Formula, Space group, Theory, Formation enthalpy [eV/atom]
CoRhAl2, P4/mmm, PET-OMat-S (machine-learned potential), -0.83